First-principles data

HgBeTe2 (I-42d), temperature: 600, carriers: electrons, doping: 19 / DFT (r2SCAN) / polar phonon's effective energy: 13 meV / longitudinal modulus, as AMSET was given it: 82 GPa